Calculated properties

Crystal; Symmetry; Case; Theory; Remark; Result
gaseous PhNHMe; -; name: N-methylaniline; binary-encounter-Bethe (BEB) theory on G0W0 levels//ωB97X-D3(BJ); not checked against measurements; electron impact energy at maximum σ_ion 72 eV
cubic Mo; Im-3m, no. 229; substitutional Mn-Mn pair on Mo sites, supercell of 108 sites, pair 3.11 Å apart on sites 3.15 Å apart with 4 host neighbours in common, moments aligned parallel; DFT-r2SCAN; "the functionals find different magnetic states; this functional magnetizes the host in some of these cells, perhaps spuriously"; local magnetic moment on Mn 3.42 μB
dissociation of adsorbed RuF2 into adsorbed RuF and F on the Al/Ru-terminated RuAl(110) surface; -; -; RPBE//rev-vdW-DF2; this method puts whole depositions too far uphill; reaction energy E_rxn, non-interacting separate adsorbates -0.23 eV
cubic NiSi2; Fm-3m, no. 225; rhodium diffusion by exchange with a vacancy, substitutional on the Ni site, paired with V_Ni; optB86b-vdW on r2SCAN geometries; "the same calculation in r2SCAN missed its lab check; an upper bound"; activation energy for diffusion with a frozen-in vacancy concentration 3.68 eV
near-interface H_i at the GaN(0001)/HfO2 interface; -; 0.1 Å into the GaN from interface 2, the N face, (000-1), of GaN against HfO2, bonded to 1 N at charge +1, bonded to 3 Hf at charge -1, Fermi level at the VBM of GaN, against H2 molecules; HISS; "one site in one model; not checked against measurements"; defect formation energy in charge state +1 -3.21 eV
corundum (Al2O3); -; hafnium-zinc pair (Hf_Al–Zn_Al), charge +1, spin 1/2, about C1 symmetry, nucleus: O with 3 Al at 1.88 to 1.99 Å and 1 Zn at 1.95 Å, with the most spin; DFT-HSE06; HSE06, which gave the structure, may spread the hole too far; "¹⁷O A-tensor eigenvalue of smallest magnitude 35.3 MHz; principal component of A(¹⁷O) with the second-largest magnitude 35.4 MHz; ¹⁷O HFC principal value Aii (greatest in magnitude) -162 MHz; core-polarization contribution to the ¹⁷O isotropic hyperfine coupling constant 55.4 MHz"
amorphous In-Ga-O with In:Ga = 2:1; -; "H atom (neighbours In at 1.89 Å (which has 5 O), In at 2.12 Å (5 O), In at 2.44 Å (5 O); nearest O at 2.75 and 2.76 Å) at an O vacancy holding one H (charge +1; as H on metal; the missing O was bonded to 4 In; nearest metals In at 2.0 Å, In at 2.2 Å, In at 2.3 Å, In at 2.6 Å and In at 3.6 Å)"; LAK on r2SCAN geometries; "such values missed their lab check, which had only other elements; a learned potential made the glass"; "²H C_Q 0.045 MHz; asymmetry parameter of the nuclear quadrupole interaction 0.37"
bare Ge(100), with buckled dimers (p(2×2)); -; "surface Ge atom (bonded to 4 Ge, and to W of the adsorbate; 1.9 Å below the adsorbate-free surface's top heavy atom) beside the adsorbed product of the step WF5* → WF4* + F* (earlier: WF6 dissociates at its bond to F), coverage 0.78 per nm²"; r2SCAN ΔSCF on r2SCAN+rVV10 geometries; "its lab check passed, but had no case like this; a 3p hole stands in for the 3d one; the product may have lower forms; less sure, as electrons probably drifted into a level that the hole pulls down"; "Ge 3d5/2 binding energy (referenced to the vacuum level of the adsorbate-free surface, calibrated to one measured line) 33.60 eV; binding energy offset of the germanium 3d5/2 photoemission peak from the substrate's own peak -0.20 eV; core-hole screening contribution to the Ge 3d5/2 BE shift relative to the substrate signal 0.01 eV"
V_O near the a-HfO2/1L-WSe2 interface; -; a-HfO2 side, 5.2 Å from interface 1, site with 4 Hf nearest neighbors; TASK; "one site in one model; a nearby site is lower; a lower state of another sort isn't counted; a lower structure may be missing; the same calculation in HSE06 missed its lab check"; thermodynamic charge transition level ε(+2/0) relative to the valence band maximum of monolayer WSe2 1.36 eV
the reaction PtCl2(CO)2* → PtCl(CO)2* + Cl* on Si-terminated PtSi(011) (axes b < a < c) precovered with 5.7 Cl per nm²; -; 1.58 nm² cell; RPBE//rev-vdW-DF2; "the saddle has no imaginary mode on a rigid slab; the surface itself rearranges; the saddle is mainly another motion than the bond's breaking; the reactant is unbound in this method, so this means little"; Ea from the adsorbed reactant 3.45 eV
m-HfO2; -; niobium-vacancy pair (Nb_Hf–V_O), charge -2, spin 1/2, on the O site with 4 Hf at a mean 2.20 Å, about C1 symmetry, nucleus: Hf with 6 O at 2.01 to 2.31 Å, 3.1 Å from the atom with the most spin; PBEsol on HSE06 geometries; "hardly checked against measurements for such a metal; the isotropic part lacks core polarization"; "¹⁷⁷Hf isotropic hyperfine parameter a_iso -13.1 MHz; ¹⁷⁷Hf anisotropic hyperfine parameter b (A∥ = a + 2b) 0.60 MHz"
rhombohedral BaTiO3; -; rhodium on the titanium site; r2SCAN with HSE06 band edges; a further charge may be stable; "highest stable charge state 2 e; lowest value of q among the stable charge states -2 e"
the aqueous oxidation of the Si-H bond of SiH(GeH3)2-H (a cluster model of SiGe) by peracetic acid with HF; -; 3 further explicit waters, etchant at 1 mol/L, its parts already together, one-step oxidation; ωB97M-V/SMD//B3LYP-D4; this method missed its lab check; "relative Gibbs energy of the pre-reactive complex (25 °C, separated reactants as zero) 28.5 kJ/mol; transition-state free energy at 25 °C referenced to infinitely separated reactants (Si–O and H–O bonds formed, Si–H and O–O bonds broken, 4 H transferred) 142.2 kJ/mol; Gibbs free energy of the product complex relative to the separated reactants at 25 °C -391.8 kJ/mol"
clean anatase TiO2(101) surface; -; "surface Ti atom (bonded to 5 O, and to F of the adsorbate; 0.7 Å below the adsorbate-free surface's top heavy atom; one of 2 alike) beside intact adsorbed ClF3, adsorbate coverage of 0.86 per nm²"; r2SCAN ΔSCF on r2SCAN+rVV10 geometries; "its lab check passed, but had no case like this; at best metastable, as a reacted form is lower; less sure for a transition metal in a compound"; "binding energy offset of the titanium 2p3/2 photoemission peak from the substrate's own peak 0.00 eV; ΔBE_initial(Ti 2p3/2) vs. substrate peak -0.22 eV; core-hole screening contribution to the Ti 2p3/2 BE shift relative to the substrate signal 0.22 eV"
(101)-oriented alpha-cristobalite SiO2 with 4.9 Q3 Si-OH surface sites per nm²; -; gain peak (mostly the scissor of CH2 bonded to C and Mo) in the infrared difference spectrum (after less before, reacting groups only, field normal to the surface, 20 cm-1 line width) of the step O-MoCl4* + BEt3 → O-MoEtCl3* + BEt2Cl (earlier: MoCl5 binds at O-H and loses Cl as HCl), cell area 1.6 nm²; r2SCAN+rVV10; "such values missed their lab check in r2SCAN+rVV10; the product may have lower forms"; harmonic wavenumber 1444 cm^-1
B4 ZnO; -; strontium on the zinc site, isotropic average, with 1e20 neutral defects per cm³; r2SCAN + T-matrix and Boltzmann transport; this method missed its lab check; "lattice thermal conductivity κL at 200 K 43.0 W/m·K; lattice thermal conductivity κL at 400 K 22.6 W/m·K; lattice thermal conductivity κL at 600 K 15.0 W/m·K"
Nb_3 cluster on 1L-WS2; -; prior to any reaction with the substrate; r2SCAN+rVV10; this method missed its lab check; total energy difference, heaped or upright configuration minus flat-lying configuration 1.45 eV
tetragonal MoSi2; I4/mmm, no. 139; free-standing (110) nanofilm (thickness 2.94 nm), 13 atomic planes, ordered array of 5.6 H adatoms per nm² on the upper surface, at 300 K, current flow in the [1-1-1] direction; DFT-r2SCAN; not checked against measurements; "ballistic conductance per unit width for a Fermi level shift of -0.2 eV 8.47 G₀/nm; ballistic conductance per unit width for a Fermi level shift of -0.1 eV 7.59 G₀/nm; ballistic conductance per unit width for a Fermi level shift of +0.1 eV 7.95 G₀/nm; ballistic conductance per unit width for a Fermi level shift of +0.2 eV 7.79 G₀/nm"
Si3Ge in the P-4m2 structure with 6.25% substitution of Ge by Cd (7.5×10²⁰ cm⁻³); -; non-SOC calculation, ordered alloy host at its undoped r2SCAN lattice constants, periodic neutral impurity array; HSE06 on r2SCAN geometries; "not checked against measurements; its carriers are neither clearly free nor bound; the valence band edge is ill-defined"; "calculated centre of gravity of the lowest minority-spin impurity band in the gap above the valence-band edge 0.14 eV; calculated E_min(IB, minority spin) − E_VBM for the lowest in-gap impurity band 0.02 eV; calculated lowest minority-spin in-gap IB top above the VBM 0.54 eV; fractional occupancy of the lowest in-gap impurity band in the minority spin channel 58 %; localisation on the Cd atom of the lowest minority-spin in-gap impurity band 17 %; contribution from atoms neighbouring the Cd impurity to the lowest-lying minority-spin defect band in the gap 28 %"
HBr on unpassivated, bare Ru(10-10); -; molecular adsorption, coverage 1.09 nm⁻²; rev-vdW-DF2; "the same calculation in r2SCAN+rVV10 missed its lab check; at best metastable, as a reacted form is lower in r2SCAN+rVV10"; adsorbate binding energy Eb (more negative = stronger binding) -0.70 eV
interstitial O near the interface of SiO2 on the polar faces of 4H-SiC; -; 7.2 Å into the 4H-SiC from interface 1, the Si face, (0001), of 4H-SiC against SiO2, bonded to 1 C + 2 Si at charge +2, bonded to 4 Si at charge -2; DFT-HSE06; "one site in one model; its depth differs with its charge; this method missed its lab check"; "effective correlation energy U for defect charge q = +1 0.44 eV; effective correlation energy U for defect charge q = 0 3.88 eV"
reaction H3PO4 + Al(NH2)2(NH3)(NHAl(NH2)2(NH3)) ⟶ P(O)(OH)2(OAl(NH2)2(NH3)) + Al(NH2)3(NH3) (aqueous); -; un-ionized molecules at 1 M in pure water, without explicit solvation; ωB97M-V/SMD//B3LYP-D4; checked against only a few measurements; "reaction Gibbs energy ΔrG at 25 °C -157.6 kJ/mol; electronic energy difference ΔEel (products minus reactants) -160.7 kJ/mol"
bare Cu(111); -; "surface Cu atom (bonded to 9 Cu, and to Al of the adsorbate; 0.1 Å above the adsorbate-free surface's top heavy atom) beside the adsorbed product of the step AlMe2(OiPr) → AlMe(OiPr)* + Me*, coverage 1.14 per nm²"; PBEsol ΔSCF on r2SCAN+rVV10 geometries; "its lab check passed, but had no case like this; the product may have lower forms"; "binding energy of the Cu 2p3/2 photoemission line (zero at the Fermi level, calibrated using one measured line) 932.57 eV; binding energy offset of the copper 2p3/2 photoemission peak from the substrate's own peak -0.24 eV"
interstitial O in a non-crystalline In-Ga-Zn mixed oxide (In:Ga:Zn = 1:3:2 by moles of metal); -; at a site where it rests at charge 0 as a peroxide ion, with O bonded to Ga at 1.94 Å, Ga at 2.12 Å, and O bonded to Zn at 2.02 Å, Ga at 2.16 Å, Zn at 2.19 Å; DFT-HSE06; "a learned potential made the glass; not checked against measurements, and a related check on crystals missed; one site in one model"; (0/2-) CTL above the VBM 1.06 eV
wurtzite GaN; P63mc; In on Ga's site next to Mg on Ga's site, charge -1; DFT-r2SCAN; -; "N Bader charge (one atom, 1.3 Å from the defect center) -1.70 e; N Bader charge (one atom, 2.2 Å from the defect center) -1.73 e; N Bader charge (mean of 2 atoms, 2.7 Å from defect centre) -1.61 e; Ga Bader charge (mean of 4 atoms, 2.8 Å from defect centre) 1.61 e; N Bader charge (mean of 2 atoms, 3.2 Å from defect centre) -1.72 e; Ga Bader charge (one atom, 3.5 Å from the defect center) 1.61 e"
the aqueous cleavage of the Ge-N bond of GeF3-NHGe(OH)3 (a cluster model of the oxidised surface of a nitride of Ge) by F⁻; -; 3 further explicit waters, etchant at 1 mol/L, associative path; LC-ωPBE-D3(BJ)/SMD//B3LYP-D4; "this method missed its lab check; the change with temperature is unreliable"; decadic logarithm of the Eyring–Polanyi rate per bond in s⁻¹ at 80 °C with etchant at 1 mol dm⁻³ 5.2
reaction SiH2(NH2)(SiH3) + H2O → SiH2(OH)(NH2) + SiH4 in aqueous solution; -; un-ionized molecules at 1 M in pure water, without explicit solvation; ωB97M-V/C-PCM//B3LYP-D4; checked against only a few measurements; reaction Gibbs energy ΔrG at 25 °C -120.3 kJ/mol
monoclinic ZrO2; -; silicon-titanium pair (Si_Zr–Ti_Zr), charge -1, spin 1/2, about C1 symmetry, nucleus: Ti with 7 O at 2.01 to 2.37 Å and 1 Si at 2.84 Å, part of the defect and with the most spin; DD-PBE0 on HSE06 geometries; -; local spin population from Voronoi analysis 0.896 electrons
pre-reactive complex for the silylation reaction ReCl5 + SiH2Cl2 → Re(SiHCl2)Cl4 + HCl in the gas phase; -; spin multiplicity 3; r2SCAN-D4//ωB97X-D3(BJ) (ωB97X-V for some structures); "not checked against measurements; strong spin-orbit coupling is left out"; H − H(separated reactants) at 298 K -11.6 kJ/mol
3C-SiC; -; beryllium on the silicon site, 3C polytype, charge 0, spin 1, about C2v symmetry, nucleus: C with 4 Si at 1.89 to 1.90 Å, 3.0 Å from the atom with the most spin, mean of 2 alike; r2SCAN on HSE06 geometries; in a test radical the isotropic part was over 25% off the all-electron value; "¹³C isotropic hyperfine parameter a_iso 6.93 MHz; dipolar ¹³C hyperfine coupling constant T (A∥ = a_iso + 2T) 2.83 MHz"
Rh-on-Rh(100) thermal ALD (precursor: Rh(COD)(acac), reactant: O2); -; doses: 10 Pa for 2 s then 100 Pa for 10 s, with 5 s purges, acac: acetylacetonate, cod: 1,5-cyclooctadiene; a mean-field microkinetic model on r2SCAN+rVV10//rev-vdW-DF2 (worse than guessing on published processes); "this model missed its lab check; the model has no sink for the precursor's carbon, so any that stays limits growth; no sign that the precursor is stable; saturation is unsure, as dense layers rebuild the surface"; maximum deposition temperature within the ALD window, scanned from 50 to 400 °C 400 °C
HfZrO4; Pc, no. 7; nitrogen-yttrium pair (N_O–Y_Hf), polar orthorhombic phase, Hf and Zr in alternate (001) planes, charge 0, on the O site with 2 Zr at 2.04 to 2.16 Å and 1 Hf at 2.13 Å, atom: Y with 7 O at 2.17 to 3.02 Å and 1 N at 2.40 Å, part of the defect; HSE06 ΔSCF on r2SCAN geometries; such values missed their lab check, which had only other elements; Y 3d core-level binding energy shift relative to substitutional Y on the Hf site in charge state -1 0.17 eV